Computed values

At the DD-RSH-CAM level, interstitial O in bixbyite In2O3 (Ia-3) shows a (+2/+1) CTL above the VBM of 1.40 eV, a (+2/+1) CTL below the CBM of 2.30 eV, a (+1/0) CTL above the VBM of 1.87 eV, a (+1/0) CTL below the CBM of 1.82 eV, a (0/−2) CTL above the VBM of 3.38 eV and a (0/−2) CTL below the CBM of 0.31 eV.